Calculated properties

RPBE//r2SCAN+rVV10 run on H-covered Si(100)-(2×1) at 1 ML (one H per dimer atom), reaction Si-H* + SiMe3(NMe2) → Si-SiMe3* + HNMe2 (ligand exchange on a hydrogen-ended surface), 1.18 nm² cell (remark: not checked against measurements) finished: ΔE_ads before reaction (negative if bound) = 0.32 eV, E_rxn (separated products vs. separated reactants) = 0.37 eV, E_rxn with the gaseous product still adsorbed, relative to the separated reactants = 0.48 eV, E_des (product) = -0.10 eV